DFT results

hydrogen-covered silicon (110) surface, reaction PH3(g) + H* → PH2* + H2(g) (exchange with a surface group; the two bonds swap partners) at a surface Si atom, periodic surface cell, 1.25 nm²; RPBE//r2SCAN+rVV10 (remark: not checked against measurements); adsorption energy before reaction (negative if bound): 0.07 eV; reaction energy (from the separated reactants to the separated products): 0.15 eV; reaction energy (from the separated reactants to the adsorbed products, before desorption): 0.16 eV; desorption energy of the gaseous product: -0.01 eV
amorphous SiO₂ slab terminated with OH at an areal density of 4.1 nm⁻², etch step (*O)3SiF + CH3F(g) → (*O)2SiF2 + *OCH3 (CH3F breaking the Si-O back bond), Si center, neighbors before reaction F (1.58 Å), O (1.60 Å), O (1.61 Å) and O (1.63 Å), scission of the 1.63 Å bond, 1.45 nm² cell; r2SCAN+rVV10 (remark: not checked against measurements; one patch of a glass that a learned potential made; one site of one small amorphous model; the reference surface relaxed to a lower form; the surface is metastable, as it has a lower form); adsorption energy before reaction (negative if bound): -0.42 eV; reaction energy (from the separated reactants to the product): -1.45 eV